First-principles data

With PBE, we obtain for monoclinic Ge3Sn2SiN8 [Pm, #6] a density of 5.154 g/cm³, a mean distance to the nearest neighbour of 1.848 Å, a lattice constant a of 8.253 Å, a lattice constant b of 3.183 Å, a lattice constant c of 8.334 Å and a β of the conventional cell of 118.8 °.
With PBE, we obtain for hexagonal YMn6Sn2Ge4 [P-6m2, #187] a density of 7.687 g/cm³, a mean distance to the nearest neighbour of 2.654 Å, a lattice constant a of 5.261 Å, a lattice constant c of 8.531 Å, a mean distance from Sn to its 6 nearest neighbours of 2.618 Å and a mean distance from Ge to its 6 nearest neighbours of 2.677 Å.
With LDA, we obtain for orthorhombic Na4SeSO8 [F222, #22] a density of 3.126 g/cm³, a mean distance to the nearest neighbour of 1.772 Å, a lattice constant a of 5.894 Å, a lattice constant b of 9.740 Å, a lattice constant c of 12.25 Å and a mean distance from S to its 4 nearest neighbours of 1.487 Å.
With PBEsol, we obtain for triclinic Mg2CdSnZn4O8 [P1, #1] a density of 5.349 g/cm³, a mean distance to the nearest neighbour of 2.003 Å, a lattice constant a of 5.821 Å, a lattice constant b of 6.575 Å, a lattice constant c of 6.580 Å and a mean distance from Cd to its 4 nearest neighbours of 2.204 Å.